AuSe (C2/m), (010) surface, 3.7 Å film / DFT (r2SCAN) / density of electronic states g(E) within roughly 0.2 eV on either side of the Fermi level 0.180 states/eV per atom
AlPt2Mg, slab cut parallel to the (001) plane, approximately 10 Å thick, indexed in the ordered unit cell, with Ag on the outermost Mg sites / DFT-PBEsol (remark: doubtful) / density of electronic states g(E) within roughly 0.2 eV on either side of the Fermi level 0.335 states/eV per atom
vanadium dioxide, slab cut parallel to the (100) plane, t ≈ 11 Å, outermost O atoms replaced with S / DFT (r2SCAN) / density of electronic states g(E) within roughly 0.2 eV on either side of the Fermi level 0.358 states/eV per atom / spin polarization around the Fermi energy 85.54 % / max. atomic spin moment ms 1.074 μB
rhombohedral NbSSe (R3m, rhombohedral) / r2SCAN+rVV10 / density of electronic states g(E) within roughly 0.2 eV on either side of the Fermi level 0.854 states/eV per atom / average Fermi velocity 2.388 10⁵ m/s
Hf2TiC3 (I4/mmm), (110) surface, 9.1 Å film / rev-vdW-DF2 / density of electronic states g(E) within roughly 0.2 eV on either side of the Fermi level 0.167 states/eV per atom
platinum monogermanide, slab cut parallel to the (010) plane, around 7 Å in thickness / DFT-PBEsol / density of electronic states g(E) within roughly 0.2 eV on either side of the Fermi level 0.425 states/eV per atom
SnSb, (100) film, about 9 Å thick, with Ge for the outermost Sn / DFT-PBE / density of electronic states g(E) within roughly 0.2 eV on either side of the Fermi level 0.524 states/eV per atom
fct iron platinum (110) surface, 9.5 Å thin film / DFT-PBEsol / density of electronic states g(E) within roughly 0.2 eV on either side of the Fermi level 0.906 states/eV per atom / max. atomic spin moment ms 3.098 μB
orthorhombic lithium cuprate (010) surface (Immm, orthorhombic), 3.7 Å thin film / DFT-PBE / density of electronic states g(E) within roughly 0.2 eV on either side of the Fermi level 0.701 states/eV per atom
monoclinic Ni2Pt2MoTi (010) surface (Cm, monoclinic), 4.1 Å thin film / DFT (r2SCAN) / density of electronic states g(E) within roughly 0.2 eV on either side of the Fermi level 1.082 states/eV per atom
nickel monosilicide, slab cut parallel to the (001) plane, around 8 Å in thickness / rev-vdW-DF2 / density of electronic states g(E) within roughly 0.2 eV on either side of the Fermi level 0.478 states/eV per atom
rhombohedral ordered CdS0.5Se0.5 (11-20) surface (R-3m, rhombohedral), 5.9 Å thin film / DFT (r2SCAN) / density of electronic states g(E) within roughly 0.2 eV on either side of the Fermi level 0.268 states/eV per atom